Computed values

We ran WC on cubic Au1 Cu4 La1 in F-43m and found that its density of states within about 0.4 eV of the Fermi level is 0.453 states/eV per atom.
When the Au_{Si} defect in B20 nickel monosilicide in P213 (1 in 16) is calculated with HSE06, the density of states within about 0.4 eV of the Fermi level is 0.218 states/eV per atom.